Computed values

[DD-PBE0 on HSE06 geometries] monoclinic HfO2 (P21/c), Sn on Hf's site next to interstitial N, charge +2, spin 1/2, about C1 symmetry, nucleus: Sn with 6 O at 2.03 to 2.29 Å, part of the defect, 3.3 Å from the atom with the most spin (remark: the isotropic part lacks core polarization): isotropic ¹¹⁹Sn hyperfine coupling constant A_iso = -45.1 MHz, ¹¹⁹Sn dipolar hyperfine coupling T (A∥ = a_iso + 2T) = -5.05 MHz